Simulation summary

RbTcO3 (P-1) by r²SCAN shifted to the HSE06 gap -> n (λ = 589 nm, E at 41° to b) 1.81, refractive index n for 589 nm light polarised at 21° to the c axis 2.03, index of refraction at 24° to the a-axis for a wavelength of 589 nm 2.64
NaZn4P3 (R-3m, rhombohedral) by r²SCAN shifted to the HSE06 gap -> refractive index perpendicular to the c axis at 589 nm 3.73, index of refraction for c-polarized light (589 nm) 3.50